Simulation summary

RuPt2AgAl4 (Pmmm)
functional: r2SCAN
energy of formation: -0.73 eV/atom

TaCu5 (C2/m)
functional: r2SCAN
energy of formation: 0.11 eV/atom

Co2Ni2SnGe (Pmc21)
functional: PET-OMat-S (machine-learned potential)
energy of formation: -0.09 eV/atom

Mg3Bi2S2Cl8 (C2/m)
functional: r²SCAN+D3(BJ)
energy of formation: -1.41 eV/atom